First-principles data

N-vacancy–2F complex near the interface of a SiO2 overlayer on the polar GaN faces, 1.3 Å from the SiO2/Ga-face GaN(0001) interface (interface 1), on the GaN side | r2SCAN meta-GGA (remark: one site in one model; shallow levels aren't counted) | equilibrium charge state with EF = E_VBM of GaN 1 e | stable charge state for the Fermi level at the GaN conduction band minimum -1 e